{"compound": "K3AgBr3I", "space_group": "Cm", "method": "RS-DDH", "calculated smallest direct gap [eV]": 5.540}